DFT results

Bi2 Fe1 O6 Sc1 in P4/mmm, at the lattice parameters of Bi₂FeAlO₆ | r²SCAN | electronic DOS in a window of about ±0.2 eV centered on the Fermi energy: 0.112 states/eV per atom | spin polarisation in the vicinity of the Fermi level: -82.25 % | largest atomic spin magnetic moment: 0.953 μ_B
Li7Cu in Fmmm, on the lattice of Au7Cu | LDA | electronic DOS in a window of about ±0.2 eV centered on the Fermi energy: 0.446 states/eV per atom
Al2 Fe1 Ir2 Mn1 Zr2 in P4̄m2 | r2SCAN+rVV10 | electronic DOS in a window of about ±0.2 eV centered on the Fermi energy: 0.411 states/eV per atom | spin polarisation in the vicinity of the Fermi level: 40.43 % | largest atomic spin magnetic moment: 3.967 μ_B
ordered Ta₀.₅Nb₀.₅Mo₄ in P4/m, (100)-plane biaxial strain: +1%, cell clamped out of plane | GGA-PBEsol | electronic DOS in a window of about ±0.2 eV centered on the Fermi energy: 0.509 states/eV per atom | energy relative to the unstrained structure: 5.399 meV atom⁻¹ | average of the two in-plane principal stresses (tension taken as positive): 5.741 GPa
Co3 Ir1 Ni2 Ru2 in Pmmm | LDA | electronic DOS in a window of about ±0.2 eV centered on the Fermi energy: 1.388 states/eV per atom | spin polarisation in the vicinity of the Fermi level: -12.59 % | largest atomic spin magnetic moment: 1.318 μ_B
PtAl3 in P63/mmc | LDA (remark: doubtful) | electronic DOS in a window of about ±0.2 eV centered on the Fermi energy: 0.493 states/eV per atom
Co1 Ir4 Ru3 in Amm2, under uniaxial strain of +3% in the [100] direction | GGA-PBEsol | electronic DOS in a window of about ±0.2 eV centered on the Fermi energy: 1.101 states/eV per atom | energy relative to the unstrained structure: 16.14 meV atom⁻¹ | stress along the uniaxial loading direction (positive for tension): 12.47 GPa
ZrIr2Co in P4/mmm | GGA-PBEsol (remark: doubtful: the average over energy may be far from the value at the Fermi level itself, and can even change the other way) | electronic DOS in a window of about ±0.2 eV centered on the Fermi energy: 0.909 states/eV per atom
PtNiCuAl in Pmmm | r²SCAN | electronic DOS in a window of about ±0.2 eV centered on the Fermi energy: 0.264 states/eV per atom | avg. Fermi velocity v_F: 4.880 10⁵ m/s
Cu1 Hg1 Ta1 in P4/nmm, at the lattice parameters of TaAgCu | GGA-PBEsol | electronic DOS in a window of about ±0.2 eV centered on the Fermi energy: 0.507 states/eV per atom
Ag2 Cu1 Sn1 in P3m1 | LDA+SOC | electronic DOS in a window of about ±0.2 eV centered on the Fermi energy: 0.352 states/eV per atom
TiInF6 in R-3 | mBEEF | electronic DOS in a window of about ±0.2 eV centered on the Fermi energy: 0.611 states/eV per atom | spin polarisation in the vicinity of the Fermi level: 100 % | largest atomic spin magnetic moment: 0.932 μ_B